DFT results

According to r2SCAN+rVV10, the reaction O-[C10H23Si]* + MoO2Cl2 → O-MoOCl2(O[C10H23Si])* at a full inhibitor layer of (dimethylamino)dimethyl(octyl)silane (bound by SiMe2(nOct)(NMe2) + H* → SiC10H23* + C2H7N; 2.8 per nm²) on amorphous SiO2 with 4.1 OH per nm² (1.45 nm² cell) (remark: an unconfirmed saddle; one patch of a glass that a learned potential made; the slab has a lower form) has a reacting Si-O distance at the transition state (shorter of two) of 1.90 Å, a reacting Si-O distance at the transition state (longer of two) of 2.07 Å and a reacting Mo-O distance at the transition state of 2.18 Å. According to r2SCAN+rVV10, the reaction O-[C3H9Si]* + Hf(NO3)4 → O-Hf(NO3)3* + [C3H9Si]NO3 at a full inhibitor layer of (dimethylamino)trimethylsilane (bound by SiMe3(NMe2) + H* → SiC3H9* + C2H7N; 2.5 per nm²), less one molecule per cell, on amorphous HfO2 with 6.7 OH/nm² (1.19 nm² of surface per supercell) (remark: one patch of a glass that a learned potential made) has a reacting Si-O distance at the transition state (shorter of two) of 1.98 Å, a reacting Si-O distance at the transition state (longer of two) of 2.14 Å, a reacting Hf-O distance at the transition state (shortest of 3) of 2.00 Å and a reacting Hf-O distance at the transition state (longest of 3) of 2.40 Å. At the r2SCAN+rVV10 level, the reaction O-[C4H12NSi]* + MoO2Cl2 → O-MoOCl2(O[C4H12NSi])* at a full inhibitor layer of bis(dimethylamino)dimethylsilane (bound by SiMe2(NMe2)2 + H* → SiC4H12N* + C2H7N; 2.0 per nm²) on a-MoO3 with 4.1 OH/nm² (Mo native oxide model) (1.46 nm² of surface per supercell) (remark: one patch of a glass that a learned potential made) shows a reacting Si-O distance at the transition state (shorter of two) of 1.89 Å, a reacting Si-O distance at the transition state (longer of two) of 1.97 Å and a reacting Mo-O distance at the transition state of 2.18 Å.